First-principles data

Compound, Space group, Case, Functional, Remark, Result
"TiN(111) covered by 2/3 ML O + 1/3 ML OH, both on the N sites that continue the bulk lattice", -, "O atom (bonded to C, and to Ti of the surface; accepting an H bond from O) of intact adsorbed hexafluoroacetylacetone (enol), at a coverage of 1.08/nm²", PBEsol ΔSCF on r2SCAN+rVV10 geometries, "its lab check passed, but had no case like this; an idealized termination; a bond of the surface opens", "core-level O 1s binding energy (from the Fermi level, calibrated to one measured line) 531.60 eV"
reaction NH₂* → NH* + H* on Ru(0001) precovered with 9.8 NH per nm², -, slab area 1.02 × 10⁻¹⁴ cm² per cell, RPBE//rev-vdW-DF2, "the barrier may be too high, as the path starts above the reactants' lowest state", "reverse activation barrier from the separately adsorbed products 1.04 eV; energy of the transition state less that on the clean surface, both relative to the gas 1.48 eV"
In1 P1, F4̄3m, "intrinsic stacking fault on (111), electron concentration 10×10²⁰ cm⁻³", r²SCAN, -, expansion normal to the fault -0.003 Å
amorphous InGaZnO4, -, "Zn atom (neighbours O at 1.91, 1.93 and 1.95 Å; nearest metal In at 2.92 Å; 2.03 Å from the defect) at an O vacancy (charge +1; the missing O was bonded to 1 In and 3 Zn; nearest metals Zn at 2.0 Å, In at 2.1 Å, Zn at 2.2 Å, Zn at 2.5 Å and Zn at 3.4 Å)", LAK on r2SCAN geometries, not checked against measurements; a learned potential made the glass; it may ionize in a larger cell; the isotropic part lacks core polarization; this form is never the stable one in HSE06, isotropic ⁶⁷Zn hyperfine coupling 41.6 MHz; principal ⁶⁷Zn hyperfine value (smallest in size) 38.0 MHz; principal ⁶⁷Zn hyperfine value (middle in size) 40.1 MHz; principal ⁶⁷Zn hyperfine value (largest in size) 46.6 MHz
"m-HfO₂(1̄11) surface with mixed hydroxylation, 2.3 bridging and 2.3 terminal OH per nm²", -, "reaction O-H* + O-Hf(NMe2)3* → (O)2Hf(NMe2)2* + HNMe2 (later ligand exchange; following O-H* + Hf(NMe2)4 → O-Hf(NMe2)3* + HNMe2; the grafted Hf is bonded to two O of the surface), slab model with a 1.31 nm² lateral cell", transition-state theory on rev-vdW-DF2//r2SCAN+rVV10, r2SCAN+rVV10 missed its lab check on barriers; the products lie above the transition state, log10 of the rate constant of crossing the barrier in s⁻¹ (100 °C) -1.8; log10 of the rate constant of crossing the barrier in s⁻¹ (200 °C) 1.4; log10 of the rate constant of crossing the barrier in s⁻¹ (300 °C) 3.5; log10 of the rate constant of crossing the barrier in s⁻¹ (400 °C) 5.0
wurtzite-type GaN with antimony substituted on 33.3% of the cation sites, -, "fully relaxed, single Ga₃₂Sb₁₆N₄₈ SQS", r2SCAN+rVV10, -, mean Born effective charge of Ga (perpendicular to c) 2.93 e; mean Born effective charge of Ga (along c) 2.98 e; mean Born effective charge of Sb (perpendicular to c) 2.91 e; mean Born effective charge of Sb (along c) 3.72 e; mean Born effective charge of N (perpendicular to c) -2.92 e; mean Born effective charge of N (along c) -3.23 e
gas-phase dissociative electron attachment e⁻ + SiMeBr3 → SiMeBr2 + Br⁻, -, -, ωB97M-V//ωB97X-D3(BJ), not checked against measurements, thermochemical threshold energy at 0 K 0.73 eV
gaseous 1-dimethylamino-2-methyl-2-propanol (Hdmamp), -, "C atom (bonded to 3 H and C; one of 2 alike), free molecule", r2SCAN ΔSCF on r2SCAN+rVV10 geometries, -, "core-level C 1s binding energy (from the vacuum level, calibrated to one measured line) 290.31 eV; core-level C 1s binding-energy shift (relative to C bonded to 4 H in gaseous CH4) -0.53 eV; initial-state part of the C 1s shift (relative to C bonded to 4 H in gaseous CH4) 0.14 eV; final-state (screening) part of the C 1s shift (relative to C bonded to 4 H in gaseous CH4) -0.67 eV"
"TaC/Al₀.₆₇Sc₀.₃₃N/TaC stack in short circuit ((0001)-oriented wurtzite film, C-terminated (111) electrodes)", -, "TaC in the rock-salt structure constrained to the film's in-plane cell, ordered alloy 8 cationic layers thick with minority cations along zigzag chains, one domain, sharp interfaces, polarization directed away from the electrode next to the first layer", r2SCAN+rVV10, not checked against measurements, density of states at the Fermi level in cation plane 7 0.00074 per eV per cation; density of states at the Fermi level in cation plane 8 0.0057 per eV per cation
α-cristobalite SiO2(101) with 4.9 single silanols per nm², -, "F atom (bonded to Al; accepting an H bond from O; one of 2 alike) of intact adsorbed AlF3, coverage 0.61 per nm²", r2SCAN ΔSCF on r2SCAN+rVV10 geometries, "its lab check passed, but had no case like this", "core-level F 1s binding energy (from the vacuum level of the adsorbate-free surface, calibrated to one measured line) 691.52 eV"
bare Pnma-NiSi(010) (shortest cell edge along b), -, "surface Si atom (bonded to 4 Ni and Si, and to Cl of the adsorbate; 0.1 Å above the adsorbate-free surface's top heavy atom) beside reacted ClF3 (split into Cl (on Si) and 3 × F (on Si)), at a coverage of 0.89/nm²", r2SCAN+rVV10, "the thin slab distorts; the surface is metastable, as it has a lower form; other products may be lower", shortest bond length Si-Ni 2.26 Å; longest bond length Si-Ni 2.43 Å; bond length Si-Si 2.48 Å; bond length Si-Cl (to the adsorbate) 2.06 Å
[Co(NH₃)₆]³⁺ in aqueous solution, -, "octahedral, S = 0", B3LYP-D4/C-PCM with 12 explicit outer waters, -, mean bond length from Co to ammonia 1.977 Å; number of hydrogen bonds donated to the outer waters 10; number of hydrogen bonds accepted from the outer waters 0.00